{"formula": "orthorhombic Sb2Se3(101)/cubic MgO(100) interface", "xc": "r²SCAN+rVV10", "work of separation [J/m²]": 0.27, "shortest distance across [Å]": 2.88, "interface dipole [eV]": 0.07}
{"formula": "cubic ZrRu(110)/orthorhombic Ag2GeO3(011) interface", "xc": "r²SCAN+rVV10", "remark": "this method failed a lab check: work of separation", "work of separation [J/m²]": 3.04}
{"formula": "orthorhombic FeP2(010)/hexagonal CdSe(10-10) interface", "xc": "r²SCAN+rVV10", "work of separation [J/m²]": 0.52, "shortest distance across [Å]": 2.30, "interface dipole [eV]": 0.46}
{"formula": "hexagonal AlN(0001)A/orthorhombic InS(101) interface", "xc": "r²SCAN+rVV10", "work of separation [J/m²]": 2.48, "shortest distance across [Å]": 2.16, "interface dipole [eV]": -1.47}